Calculated properties

1. adsorbate-free (10-10) surface of wurtzite-type ZnO, reaction InMe2* → InMe* + Me* (further dissociation; following InMe3 → InMe2* + Me*; the grafted In is bonded to two O of the surface), 1.34 nm² supercell: transition-state theory on RPBE//r2SCAN+rVV10 (remark: not checked against measurements) log10 of k in 1/s for the activated step at a temperature of 100 °C 8.7, log10 of k in 1/s for the activated step at a temperature of 200 °C 9.8, log10 of k in 1/s for the activated step at a temperature of 300 °C 10.5, log10 of k in 1/s for the activated step at a temperature of 400 °C 10.9
2. otherwise bare Si(001)-2×1 with a single-atomic-layer Ge termination, reaction Si2H5* → SiH2* + SiH3* (decomposition of an adsorbed fragment; the group's SiH3 moves to a surface Ge atom that is three or more bonds from its site, and its Si atom bonds to a surface Ge atom that is two bonds from its site) at the two atoms of one dimer (Ge-Si2H5 and Ge-H), 2.36 nm² supercell: transition-state theory on RPBE//r2SCAN+rVV10 (remark: r2SCAN+rVV10 missed its lab check on barriers; a lower path may exist; a state with two lone dangling bonds may have a lower, spin-polarized form; the reference surface relaxed to a lower form) log10 of k in 1/s for the activated step at a temperature of 400 °C -5.3, log10 of k in 1/s for the activated step at a temperature of 600 °C -1.1, log10 of k in 1/s for the activated step at a temperature of 800 °C 1.4
3. α-cristobalite SiO2(101) surface with 4.9 single silanol groups/nm², reaction O-Si(OH)(OEt)2* + H2O → O-Si(OH)2(OEt)* + EtOH (co-reactant's ligand exchange; following O-H* + Si(OEt)4 → O-Si(OEt)3* + EtOH and then O-Si(OEt)3* + H2O → O-Si(OH)(OEt)2* + EtOH; the grafted Si is bonded to one O of the surface), cell area 1.63 nm²: transition-state theory on r2SCAN+rVV10 (remark: this method missed its lab check on barriers; a higher saddle may lie on the way) log10 of the first-order rate constant in s⁻¹ for barrier crossing from the adsorbed state at 300 °C 2.0, log10 of the first-order rate constant in s⁻¹ for barrier crossing from the adsorbed state at 400 °C 3.4
4. slab of Ge(111) whose top-layer atoms are each capped with one H, etch step (*Ge)SiHCl2 → *GeH + SiCl2(g) (SiCl2 leaving), cell area 1.25 nm²: transition-state theory on HSE06-D3(BJ)//r2SCAN+rVV10 (remark: r2SCAN+rVV10 missed its lab check on barriers) log (base 10) of the elementary rate constant for barrier crossing, in 1/s, at a temperature of 25 °C -22.4, log (base 10) of the elementary rate constant for barrier crossing, in 1/s, at a temperature of 250 °C -7.1, log (base 10) of the elementary rate constant for barrier crossing, in 1/s, at a temperature of 600 °C 1.0